First-principles data

CaCr₇O₁₂ (Im3̄, No. 204) by PBEsol → atomic volume 9.7 A^3/atom
WSnTe4 (Cm) by HSE12+SOC → theoretical band-gap energy 0.00 eV